Computed values

Crystal  System  Theory  Wiberg bond order between the central Sc and the leaving O  Partial charge on the central Sc from IAO population analysis [e]  q_IAO(leaving O) [e]  ε_HOMO [eV]  ε_LUMO (orbital may be diffuse) [eV]
aqueous species Sc(OH)2(H2O)–OSi(OH)3  dash indicates the target bond, before onset of attack  ωB97M-V/SMD//B3LYP-D4  0.64  1.48  -1.02  -10.788  0.459